DFT results

Task: estimate the LDA result for an isolated sheet of GeSe (+0.75% uniaxial strain along the shortest lattice vector).
Answer: hole mass (harmonic mean over directions) 0.125 m_e, energy relative to the unstrained cell 0.298 meV/atom and uniaxial stress, positive in tension 0.325 N/m

Task: estimate the PBEsol result for KI (space group Fm-3m) (at 4.5 GPa).
Answer: hole mass (harmonic mean over directions) 0.718 m_e

Q: What does PBE give for BaCaZr2O6 (space group Amm2) (remark: doubtful)?
A: The hole mass (harmonic mean over directions) is 1.808 m_e.

Task: estimate the LDA result for trigonal Sc2GeSb2S7 (space group P-3m1, no. 164).
Answer: hole mass (harmonic mean over directions) 0.606 m_e

Q: What does LAK give for tetragonal GaAlSb2 (space group P-4m2, no. 115)?
A: The hole mass (harmonic mean over directions) is 0.121 m_e.

Task: estimate the GFN1-xTB (tight binding) result for beta-Si3N4 (+2.4% strain applied along the [1-100] axis).
Answer: hole mass (harmonic mean over directions) 1.742 m_e, energy relative to the unstrained cell 4.757 meV/atom and uniaxial stress, positive in tension 5.695 GPa

Q: What does PBEsol give for Na2La2Si3O10 (space group I4/mmm) (-2.4% biaxial strain in the (001) plane, other dimensions held)?
A: The hole mass (harmonic mean over directions) is 1.235 m_e, the energy relative to the unstrained cell is 18.17 meV/atom and the mean in-plane stress, positive in tension is -12.15 GPa.

Q: What does vdW-DF-C09 give for orthorhombic WMo3S8 (space group Imm2, no. 44) (-2% isotropic strain within the (010) plane)?
A: The hole mass (harmonic mean over directions) is 0.795 m_e.

Q: What does PBE give for trigonal HgZnS2 (space group P3m1, no. 156)?
A: The hole mass (harmonic mean over directions) is 0.212 m_e.

Task: estimate the LDA+U result for tetragonal Pb2ZrTiO6 (space group P4/mcc, no. 124).
Answer: hole mass (harmonic mean over directions) 0.480 m_e

Q: What does PBE give for HgZn5S6 (space group P3m1)?
A: The hole mass (harmonic mean over directions) is 0.521 m_e.

Q: What does LDA give for rhombohedral CdZnO2 (space group R-3m, no. 166) (in the MgZnO2 lattice)?
A: The hole mass (harmonic mean over directions) is 0.640 m_e.